{"compound": "surface-hydroxylated m-ZrO2(-111) (4.5 OH_br/nm²)", "system": "C atom (bonded to 3 H and N; one of 6 alike) of intact adsorbed ZrCp(NMe2)3, coverage 0.75 per nm²", "method": "r²SCAN on r²SCAN+rVV10 geometries", "remark": "partly dissociated, with a bond stretched by over 18%; a bond of the surface opens", "ground-state q_Bader(C) [e]": 0.29, "final-state Bader charge of C, including the core-hole charge [e]": -0.82, "adsorbate's uptake of Bader electrons in response to core ionisation (overstates the charge transfer)": 0.14, "full span of initial-state C 1s XPS shifts within the set of like atoms (highest − lowest) [eV]": 0.43}
{"compound": "silicon (100) surface (2×1) whose dimers each carry one hydrogen atom and one OH group, with all the groups on the same side of the row", "system": "C atom (in a molecule with no bond to the surface; bonded to 3 H and Si; one of 3 alike) of intact adsorbed SiMe3(OEt), coverage 0.85 per nm²", "method": "r²SCAN on r²SCAN+rVV10 geometries", "remark": "the surface is metastable, as it has a lower form", "ground-state q_Bader(C) [e]": -0.73, "final-state Bader charge of C, including the core-hole charge [e]": -1.38, "adsorbate's uptake of Bader electrons in response to core ionisation (overstates the charge transfer)": 0.05, "full span of initial-state C 1s XPS shifts within the set of like atoms (highest − lowest) [eV]": 0.39}
{"compound": "β-Si3N4(0001) with 6.0 NH2 and 6.0 NH per nm²", "system": "C atom (in a molecule with no bond to the surface; bonded to 2 H and 2 C) of intact adsorbed EtCOOH, coverage 0.67 per nm²", "method": "r²SCAN on r²SCAN+rVV10 geometries", "ground-state q_Bader(C) [e]": 0.00, "final-state Bader charge of C, including the core-hole charge [e]": -1.07, "adsorbate's uptake of Bader electrons in response to core ionisation (overstates the charge transfer)": 0.07}
{"compound": "4H-SiC", "space_group": "P63mc", "system": "Cl on C's site next to interstitial O, 4H polytype, charge +3, on the C site with 4 Si at 1.88 to 1.90 Å, atom: C with 1 O at 1.43 Å and 3 Si at 1.81 to 1.88 Å, 1.4 Å from the defect", "method": "DFT-r2SCAN", "C Bader charge q (ground state) [e]": -1.52, "Bader charge difference Δq of C (defective minus pristine crystal) [e]": 1.21}
{"compound": "clean (110)-oriented InP surface", "system": "C atom (bonded to H and 2 C) of intact adsorbed hexafluoroacetylacetone (enol), coverage 0.68 per nm²", "method": "r²SCAN on r²SCAN+rVV10 geometries", "ground-state q_Bader(C) [e]": 0.13, "final-state Bader charge of C, including the core-hole charge [e]": -1.20, "adsorbate's uptake of Bader electrons in response to core ionisation (overstates the charge transfer)": 0.34}
{"compound": "bare Co(0001) surface", "system": "C atom (in C2H6Al; bonded to 3 H and Al; one of 2 alike) of the adsorbed product of the step AlMe3 → AlMe2* + Me*, coverage 1.19 per nm²", "method": "r²SCAN on r²SCAN+rVV10 geometries", "remark": "the product may have lower forms", "ground-state q_Bader(C) [e]": -0.69, "final-state Bader charge of C, including the core-hole charge [e]": -1.34, "adsorbate's uptake of Bader electrons in response to core ionisation (overstates the charge transfer)": 0.61, "full span of initial-state C 1s XPS shifts within the set of like atoms (highest − lowest) [eV]": 0.13}
{"compound": "clean (100)-oriented MgO surface", "system": "C atom (in C4F5; bonded to 2 C and F; C-C 1.33 to 1.40 Å, C-F 1.44 Å) of reacted hexafluorobutadiene (split into C4F5 (on Mg and O) and F (on Mg)), coverage 0.71 per nm²", "method": "r²SCAN on r²SCAN+rVV10 geometries", "remark": "other products may be lower", "ground-state q_Bader(C) [e]": 0.65, "final-state Bader charge of C, including the core-hole charge [e]": -0.71, "adsorbate's uptake of Bader electrons in response to core ionisation (overstates the charge transfer)": 0.21}
{"compound": "bare GaAs(110)", "system": "C atom (bonded to O, and to Ga of the surface) of intact adsorbed CO, coverage 0.74 per nm²", "method": "r²SCAN on r²SCAN+rVV10 geometries", "ground-state q_Bader(C) [e]": 1.06}